According to RPBE ΔSCF on r2SCAN+rVV10 geometries, a C atom (in C2H5; bonded to 3 H and C) of the adsorbed product of the step ZnEt2 → ZnEt* + Et* on clean Pt(111) surface (surface coverage 0.94 nm⁻²) (remark: its lab check passed, but had no case like this; the program warned about the relaxation's electronic state; the product may have lower forms) has a binding energy of the C 1s photoemission line (zero at the Fermi level, calibrated using one measured line) of 283.58 eV.
At the HSE06 ΔSCF on r2SCAN+rVV10 geometries level, a C atom (in C8H21N2Sn; bonded to 3 H and C; one of 3 alike) of the adsorbed product of the step O-H* + Sn(tBu)(NMe2)3 → O-Sn(tBu)(NMe2)2* + HNMe2 on hydroxylated w-ZnO(0001) with a bridging OH coverage of 5.6 nm⁻² (surface coverage 0.92 nm⁻²) (remark: its lab check passed, but had no case like this; the slab has an unscreened polarization field; the slab's own field lowers the top's lines by roughly 0.2 eV against the substrate's; the product may have lower forms) shows a C 1s BE (vs. E_vac of the adsorbate-free surface, one-point calibration to experiment) of 288.36 eV.